Crystal & Symmetry & System & Theory & Electron work function [eV] \\
\hline
YB2C2 & P4/mbm & (112) surface & r2SCAN+rVV10 & 2.70 \\
orthorhombic NbSi & Immm & (121)-oriented surface & r2SCAN & 4.17 \\